Calculated properties

[r2SCAN] Mg6 N1 P3 in Ia3̄: shear modulus = 41 GPa, Young's modulus = 102 GPa